* amorphous Si3N4 with 4.3 NH2 and 4.3 NH per nm², reaction N-H* + HfCp(NMe2)3 → N-Hf(C5H5)(NMe2)2* + HNMe2 (HfCp(NMe2)3 = (cyclopentadienyl)tris(dimethylamido)hafnium) at a full inhibitor layer of trichloro(propyl)silane (bound by Si(nPr)Cl3 + H* → SiC3H7Cl2* + HCl; 2.6 per nm²), less one molecule per cell,, 1.16 nm² cell: optB88-vdW//r2SCAN+rVV10 (remark: not checked against measurements; its edge-sharing tetrahedra may be unusually reactive; one patch of a glass that a learned potential made; the slab has a lower form) transition-state energy (relative to the separated reactants) 0.84 eV, activation barrier (from the adsorbed state) 1.82 eV, shift of the transition-state energy by the inhibitor (inhibited less uninhibited surface, each at its best site) 1.45 eV, reaction energy (from the separated reactants to the adsorbed products) 0.85 eV, reaction energy (from the separated reactants to the separated products) 0.42 eV
* pristine TiN(100), reaction RuO4 → RuO3* + O* at a full inhibitor layer of isopropanol (bound by iPrOH → C3H7O* + ½ H2; 5.0 per nm²), 1.78 nm² supercell: r2SCAN+rVV10 (remark: not checked against measurements; from a constrained structure, not a true saddle; its electronic state is in doubt; other bonds change too) transition-state energy (relative to the separated reactants) -4.24 eV, activation barrier (from the adsorbed state) 0.80 eV, shift of the transition-state energy by the inhibitor (inhibited less uninhibited surface, each at its best site) 2.74 eV
* bare Cu(111), reaction HfCp(NMe2)3 → C11H22HfN3* + H* (by C-H scission; HfCp(NMe2)3 = (cyclopentadienyl)tris(dimethylamido)hafnium) at a full inhibitor layer of aniline (bound by aniline → C6H6N* + ½ H2; 5.4 per nm²), less one molecule per cell,, 1.48 nm² cell: r2SCAN+rVV10 (remark: not checked against measurements; an unconfirmed saddle) transition-state energy (relative to the separated reactants) 1.69 eV, activation barrier (from the adsorbed state) 2.29 eV, shift of the transition-state energy by the inhibitor (inhibited less uninhibited surface, each at its best site) 2.33 eV
* amorphous Al₂O₃ with 7.2 OH/nm², reaction Ru(tmm)(CO)3 → Ru(tmm)(CO)2* + CO (Ru(tmm)(CO)3 = tricarbonyl(trimethylenemethane)ruthenium) at a full inhibitor layer of bis(dimethylamino)dimethylsilane (bound by SiMe2(NMe2)2 + H* → SiC4H12N* + C2H7N; 1.8 per nm²), 1.11 nm² supercell: HSE06-D3(BJ)//r2SCAN+rVV10 (remark: not checked against measurements; from a constrained structure, not a true saddle; one patch of a glass that a learned potential made; the slab has a lower form) transition-state energy (relative to the separated reactants) 2.04 eV, activation barrier (from the adsorbed state) 2.61 eV, shift of the transition-state energy by the inhibitor (inhibited less uninhibited surface, each at its best site) 1.28 eV
* amorphous InGaZnO₄ with 6.9 OH/nm², reaction HfCl4 → HfCl3* + Cl*, 1.16 nm² supercell: rev-vdW-DF2//r2SCAN+rVV10 (remark: r2SCAN+rVV10 missed its lab check on barriers; a lower path may exist; an unconfirmed saddle; one patch of a glass that a learned potential made; other bonds change too; the slab has a lower form) transition-state energy (relative to the separated reactants) -1.51 eV
* bare W(110), reaction C4H9* + NH3 → C4H10 + NH2* at a full inhibitor layer of butanethiol (bound by BuSH → C4H9* + S* + ½ H2; 2.7 per nm²), 1.48 nm² cell: RPBE//r2SCAN+rVV10 (remark: r2SCAN+rVV10 missed its lab check on layers' densities and losses) transition-state energy (relative to the separated reactants) 1.00 eV, reaction energy (from the separated reactants to the adsorbed products) -1.16 eV, reaction energy (from the separated reactants to the separated products) -1.48 eV, desorption energy of the gaseous product -0.32 eV
* amorphous SiO2 with 4.1 OH per nm², reaction [C2H3O2]* + RuCp2 → C5H5* + [C2H3O2]Ru(C5H5) (RuCp2 = bis(cyclopentadienyl)ruthenium) at a full inhibitor layer of acetic acid (bound by AcOH + OH* → C2H3O2* + H2O; 3.4 per nm²), 1.45 nm² cell: rev-vdW-DF2//r2SCAN+rVV10 (remark: not checked against measurements; from a constrained structure, not a true saddle; one patch of a glass that a learned potential made; the slab has a lower form) transition-state energy (relative to the separated reactants) 3.21 eV, activation barrier (from the adsorbed state) 3.79 eV
* clean molybdenum (110) surface, reaction Ru(tmm)(CO)3 → C7H5O3Ru* + H* (by C-H scission; Ru(tmm)(CO)3 = tricarbonyl(trimethylenemethane)ruthenium) at a full inhibitor layer of butanal (bound by butanal → C4H7O* + ½ H2; 5.9 per nm²), 1.54 nm² supercell: rev-vdW-DF2//r2SCAN+rVV10 (remark: not checked against measurements; a higher saddle may lie on the way; an unconfirmed saddle; the inhibitors move aside, over an unknown barrier) transition-state energy (relative to the separated reactants) 3.18 eV, activation barrier (from the adsorbed state) 3.56 eV, shift of the transition-state energy by the inhibitor (inhibited less uninhibited surface, each at its best site) 7.79 eV
* amorphous HfO₂ with 6.7 OH/nm², reaction HfCl4 → HfCl3* + Cl* at a full inhibitor layer of butylphosphonic acid (bound by BuPO3H2 + OH* → PC4H10O3* + H2O; 3.3 per nm²), 1.19 nm² supercell: rev-vdW-DF2//r2SCAN+rVV10 (remark: not checked against measurements; a lower path may exist; one patch of a glass that a learned potential made; the top may be a constrained point on the way into the layer) transition-state energy (relative to the separated reactants) -0.21 eV, shift of the transition-state energy by the inhibitor (inhibited less uninhibited surface, each at its best site) 1.56 eV
* AlN(0001) with 0.75 ML NH₂ + 0.25 ML NH₃ on the surface Al atoms, reaction N-H* + MoOF4 → N-MoF4(OH)*, 1.00 nm² supercell: optB88-vdW//r2SCAN+rVV10 (remark: r2SCAN+rVV10 missed its lab check on barriers; a lower path may exist; other bonds change too; the polar slab has an unscreened field) transition-state energy (relative to the separated reactants) -0.24 eV
* H-containing amorphous SiBCN (8 at.% H, simulated as Si₂₈B₂₄N₅₄C₈H₁₀), reaction B-C + HF → B-F + H-C of one molecule with one B-C bond, single site selected for low E_TS, d(B–C) = 1.59 Å, attacked B bonded to 2 N + 1 C, leaving C to 3 B + 1 Si at θ = 99°, 116°, 126° from this bond: PBE0-D3(BJ) on r2SCAN+rVV10 geometries (remark: barely checked against measurements; the glass is a bond-switching model; this glass's gap and easiest reactions may be those of defects; probably about 0.2 eV too low, to judge by coupled cluster on molecules) transition-state energy (relative to the free gas and the empty glass) 0.22 eV, activation barrier (from the molecule's lowest state beside the bond) 0.96 eV
* bare Ru(0001), reaction Ru(tmm)(CO)3 → Ru(tmm)(CO)2* + CO* (Ru(tmm)(CO)3 = tricarbonyl(trimethylenemethane)ruthenium) at a full inhibitor layer of acetylacetone (enol) (bound by Hacac → C5H7O2* + ½ H2; 2.5 per nm²), less one molecule per cell,, 1.57 nm² cell: rev-vdW-DF2//r2SCAN+rVV10 (remark: not checked against measurements; the top may be a constrained point on the way into the layer) transition-state energy (relative to the separated reactants) 0.24 eV, shift of the transition-state energy by the inhibitor (inhibited less uninhibited surface, each at its best site) 3.58 eV
* vitreous As₂Se₃, reaction As-Se + H2O → As-OH + H-Se of one molecule with one As-Se bond, single typical site: bond length 2.5 Å, As under attack with 3 Se neighbors, departing Se with 2 As neighbors and a bond angle of 88°: r2SCAN on r2SCAN+rVV10 geometries (remark: barely checked against measurements; a learned potential made the glass; probably about 0.2 eV too low, to judge by coupled cluster on molecules; the attacked bond doesn't fully break) transition-state energy (relative to the free gas and the empty glass) 1.45 eV, activation barrier (from the molecule's lowest state beside the bond) 1.22 eV
* borophosphosilicate glass with three B and two P to 14 Si (modelled as Si28B6P4O75), reaction P=O + H2O → P(OH)-OH of one molecule with one P=O bond, mean over 3 typical bonds: rev-vdW-DF2 on r2SCAN+rVV10 geometries (remark: barely checked against measurements; the glass is a bond-switching model; probably about 0.2 eV too low, to judge by coupled cluster on molecules) transition-state energy (relative to the free gas and the empty glass) 0.84 eV
* amorphous Ta2O5 with 4.7 OH per nm², reaction O-H* + Ru(tmm)(CO)3 → O-Ru(CO)3(tmm·H)* (Ru(tmm)(CO)3 = tricarbonyl(trimethylenemethane)ruthenium) at a full inhibitor layer of bis(dimethylamino)dimethylsilane (bound by SiMe2(NMe2)2 + H* → SiC4H12N* + C2H7N; 3.1 per nm²), less one molecule per cell,, 1.27 nm² cell: r2SCAN+rVV10 (remark: not checked against measurements; from a constrained structure, not a true saddle; one patch of a glass that a learned potential made; the slab has a lower form) transition-state energy (relative to the separated reactants) 0.69 eV, activation barrier (from the adsorbed state) 1.23 eV, shift of the transition-state energy by the inhibitor (inhibited less uninhibited surface, each at its best site) 0.44 eV
* a-WO₃ surface (4.1 OH nm⁻²) representing the native oxide of tungsten, reaction MoCl5 → MoCl4* + Cl* at a full inhibitor layer of (dimethylamino)trimethylsilane (bound by SiMe3(NMe2) + H* → SiC3H9* + C2H7N; 2.7 per nm²), less one molecule per cell,, 1.46 nm² supercell: HSE06-D3(BJ)//r2SCAN+rVV10 (remark: not checked against measurements; from a constrained structure, not a true saddle; one patch of a glass that a learned potential made) transition-state energy (relative to the separated reactants) -0.71 eV, activation barrier (from the adsorbed state) 0.29 eV, shift of the transition-state energy by the inhibitor (inhibited less uninhibited surface, each at its best site) 0.23 eV